Computed values

vacancy–substitutional complex V_S–Ti_Mo in a freestanding 2H-MoS₂ sheet was studied in r2SCAN+rVV10 (remark: not checked against measurements), where its formation energy when neutral (from hcp Ti, bcc Mo and α-S) equals 2.27 eV.

In-site B in free-standing InSe single layer was studied in r2SCAN+rVV10 (remark: a lower bound, as the guest's own compounds aren't counted; not checked against measurements), where its formation enthalpy of the neutral defect, ΔH_f(q = 0), In-rich, B chemical potential set by α-B equals 1.96 eV and its formation enthalpy of the neutral defect, ΔH_f(q = 0), Se-rich, B chemical potential set by α-B equals 0.76 eV.

Al on Se's site in free-standing monolayer 2H-MoSe2 was studied in HSE (remark: a lower bound, as the guest's own compounds aren't counted; not checked against measurements), where its formation energy in charge state 0, Mo-rich conditions, with Al in equilibrium with fcc Al equals 2.15 eV and its formation energy in charge state 0, Se-rich conditions, with Al in equilibrium with fcc Al equals 3.30 eV.

Within r2SCAN+rVV10, Ru_Pd in free-standing monolayer penta-PdSe₂ (remark: not checked against measurements) is found to have a formation energy when neutral (from hcp Ru and fcc Pd) of 1.72 eV.

Within r2SCAN+rVV10, Ga on Ge's site in free-standing monolayer GeSe (puckered) (remark: a lower bound, as the guest's own compounds aren't counted; not checked against measurements) is found to have an E^f[D^0] at the Ge-rich limit, with solid Ga as the Ga reservoir of 0.02 eV and an E^f[D^0] at the Se-rich limit, with solid Ga as the Ga reservoir of -0.15 eV.

Within HSE, O on an outer site of S in free-standing monolayer TiS3 (remark: a lower bound, as the guest's own compounds aren't counted; not checked against measurements) is found to have a neutral-state formation energy, Ti-rich, relative to O₂ gas for O of -2.60 eV and a neutral-state formation energy, S-rich, relative to O₂ gas for O of -1.11 eV.

Zn atom occupying the B lattice site of a freestanding h-BN single layer was studied in r2SCAN+rVV10 (remark: depends on the cell's size; a lower bound, as the guest's own compounds aren't counted; not checked against measurements), where its E_form (neutral, B-rich, hcp Zn reservoir) equals 6.83 eV and its E_form (neutral, N-rich, hcp Zn reservoir) equals 4.14 eV.

Within r2SCAN+rVV10, Cr adsorbed on free-standing single-layer 2H-WSe₂ (remark: not checked against measurements) is found to have a zero-charge defect formation energy, bcc chromium metal reservoir of 2.86 eV.

a vacancy of S beside a vacancy of S in the same plane in free-standing monolayer MoSSe (Janus 2H) was studied in rev-vdW-DF2 (remark: the same atoms are lower as another defect; not checked against measurements), where its formation energy in the 0 charge state from α-S equals 6.07 eV.

Within rev-vdW-DF2, S-site N in free-standing GaS single layer (remark: not checked against measurements) is found to have a formation energy of the neutral defect, referenced to N₂ gas and α-S of 2.21 eV.

N on S's site beside a vacancy of S across the layer in free-standing monolayer 2H-WS₂ was studied in HSE (remark: not checked against measurements), where its formation energy of the neutral defect, referenced to N₂ gas and α-S equals 4.59 eV.

C on S's site in free-standing monolayer 1T-PtS2 was studied in rev-vdW-DF2 (remark: not checked against measurements), where its formation energy when neutral (from graphite and α-S) equals 3.60 eV.